DFT results

Crystal; Space group; Case; Method; Remark; Substitution energy [eV]
Hf₂N₂IBr; -; S on the Br site in a sheet, 1/4 substitution; GGA-PBE; -; 1.61
Mg₃ZnO₄; Pm3̄m, no. 221; Ag on the Zn site, 1/4 substitution; GGA-PBE; doubtful: it includes the strain energy of another functional's geometry; 3.40
In₂GaAlO₆; Cm, no. 8; Si on the In site (4-fold site), 1/6 substitution; GGA-PBEsol; -; -3.37
HfTiC₂; R3̄m, no. 166; Ta on the Ti site, 1/7 substitution; GGA-PBE; doubtful: it includes the strain energy of another functional's geometry; -0.23
WSSe; P6̄m2, no. 187; Mo on the W site (next to 6 S), 1/8 substitution; PBE+D3(BJ); -; -0.20
fcc gold; -; Ni at a substitutional site, 1/27 substitution; GGA-PBE; -; 0.19
W4SSe7; P3m1; In substituting for W (site 1 of 4), 1 in 12; MACE-MPA-0+D3(BJ) (machine-learned potential); -; 3.23
InAl₂N₃; Cm, no. 8; S on the N site (site 2 of 6), 1/18 substitution; SevenNet-0 (machine-learned potential); -; 1.66
Pb2ZnO3; P4mm; Al substituting for Zn (site 1 of 2), 1 in 4; r²SCAN; doubtful: it includes the strain energy of another functional's geometry; -1.63
rhombohedral BiAlO3; R3c; Ge substituting for Bi, 1 in 8; DFT-LDA; doubtful: it includes the strain energy of another functional's geometry; 0.85
silver chloride; R3̄m, no. 166; O on the Cl site, +2.4% biaxial strain in the (111) plane, 1/16 doping; GGA-PBE; doubtful: it includes the strain energy of another functional's geometry; 1.46
dolomite-type MgCdC2O6; R-3; Ga substituting for Mg, 1 in 4; GGA-PBE; -; 4.68
YScN₂; P4/mmm, no. 123; O on the N site (next to 4 Sc and 2 Y), 1/16 substitution; MACE-MPA-0 (machine-learned potential); -; -3.44
PtAs2; Pa-3; Ir substituting for Pt, 1 in 8; GGA-PBE; -; 0.34
KY₂CuS₄; Cmcm, no. 63; Pd on the Cu site, 1/4 substitution; GGA-PBE; doubtful: it includes the strain energy of another functional's geometry; 0.79
TiVSi₄; P2₁/m, no. 11; W on the vanadium site, 1/4 substitution; r²SCAN; -; 1.20